DFT results

The (111) facet of cubic carbon (C) [Fd-3m] (H-terminated 4.1 Å slab) was studied in DFT-HSE06, where its computed minimum direct energy gap equals 3.838 eV. When bulk C (diamond, Fd-3m) is measured, the smallest direct gap is 7.12 eV (single crystal, 133 K, reflectance).

monoclinic La2SO6 [C2/c] was studied in PET-OMAD-S (machine-learned potential), where its mean atomic volume equals 14.4 Å3/atom.

Within HSE06@PBE, a 2D form of monoclinic BiSbSeTe2 [C2/m] (1 layer thick) is found to have a computed E_gap of 1.17 eV.

The (101) facet of tetragonal dinickel boride (Ni2B) [I4/mcm] (6.4 Å thin film) was studied in DFT-PBEsol, where its mean nearest-neighbor separation equals 2.019 Å, its geometric slab thickness excluding atomic radii equals 5.164 Å and its minimum nearest-neighbour distance equals 1.974 Å.

Within DFT-PBEsol, In2Ga3Sb5 [Imm2] is found to have a ΔHf of -0.09 eV atom⁻¹.

Within PBE+D3(BJ), monoclinic ordered Ga0.25Al0.75P0.25As0.75 [Cm] (remark: doubtful: it includes the strain energy of another functional's geometry) is found to have a ΔHf of -0.41 eV atom⁻¹.

cubic ordered AlAs0.25P0.75 [P-43m] was studied in DFT-PBEsol, where its Vickers hardness predicted by an empirical model equals 6.622 GPa, its longitudinal acoustic velocity (polycrystalline average) equals 7.224 km s⁻¹, its vt (polycrystal) equals 4.021 km s⁻¹ and its Debye temperature derived from elastic moduli equals 482.4 K.

A 2D form of trigonal Sc2Ge2S5 [P-3m1] (1 layer thick) was studied in r2SCAN+rVV10, where its ΔHf equals -1.27 eV atom⁻¹.

α-bismuth(III) telluride was studied in r2SCAN+D3(BJ), where its harmonic average of the effective mass of holes over crystal directions equals 0.160 m₀. Experiment gives it a hole mass of 0.2 m_e (300 K).

Within r2SCAN+rVV10, a 2D form of triclinic AuH4CoO4 [P-1] (2 ML) is found to have a CBM depth below vacuum of 2.73 eV.

Within DFT-PBEsol, the (0001) surface of Pr [P63/mmc] (5.6 Å film) is found to have a mean nearest-neighbor separation of 3.106 Å, a geometric slab thickness excluding atomic radii of 2.652 Å and a minimum nearest-neighbour distance of 3.106 Å.

The (0001) surface of beta-MoSi2 [P6222] (4.4 Å film) was studied in DFT (LDA) (remark: doubtful: it includes the strain energy of another functional's geometry), where its surface energy per unit area equals 2.50 J/m^2.

The (11-20) facet of trigonal ordered Cd0.5Zn0.5S0.5Se0.5 [P3m1] (8.2 Å thin film) was studied in DFT-PBE, where its ionisation energy equals 5.99 eV.

monoclinic Co3Ni3Sn4Te3S [Cm] was studied in DFT-PBEsol, where its ΔHf equals -0.17 eV atom⁻¹.

Within DFT-PBEsol, a 2D form of ordered PbSnSe0.5S1.5 (remark: doubtful: the cell and its end members may not have kept one structure) is found to have a ΔE_mix vs. isostructural 2D PbSnS2 and 2D PbSnSe2 of 16.24 meV atom⁻¹.

The (001) surface of ZrVSi [P4/nmm] (14.5 Å film) was studied in DFT-PBE, where its surface energy per unit area equals 2.00 J/m^2.

Within DFT-PBE, a (10-10) film of Pd (about 9 Å thick, with Pt for the outermost Pd) is found to have a WF of 5.78 eV.

Within PBE+D3(BJ), the neutral Au_{Li} defect in cubic Au-Li-Zn compound AuLiZn2 [Fm-3m] (32-atom supercell) is found to have a DOS within ~0.4 eV of EF of 0.270 states/eV per atom.

The neutral Se_{S} defect (site 2 of 3) in a sheet of Hf2ZrSeS5 (36-atom supercell) was studied in DFT-PBEsol, where its CBM depth below vacuum equals 5.24 eV.

The Y_{La} defect (site 2 of 2) in C-type lanthanum(III) oxide (sublattice concentration 1/16) was studied in SevenNet-l3i5 (machine-learned potential), where its ΔE_sub equals -0.04 eV.

The neutral Ge_{Si} defect (site 3 of 9) in rhombohedral ordered Ge0.1Si0.9 [R3m] (in the germanium-rich limit, using a cell of 30 atoms) was studied in DFT-PBEsol, where its E_form equals 0.06 eV.

Within DFT-PBEsol, the (100) facet of orthorhombic titanium platinum aluminum arsenide Ti2Pt2AlAs [Pmn2_1] (5.8 Å thin film) (remark: doubtful: the cells may differ in a second way, such as a distortion that only some of them made, so their differences needn't come from the stated change) is found to have a DOS within ~0.2 eV of EF of 0.838 states/eV per atom.

Within DFT (LDA), a sheet of Sb2Se2Te [R3m] (3 layers) (remark: doubtful) is found to have a CBM depth below vacuum of 5.71 eV.

Within PBE0@PBE, Cd2SeTe [P3m1] is found to have a computed minimum direct energy gap of 1.577 eV.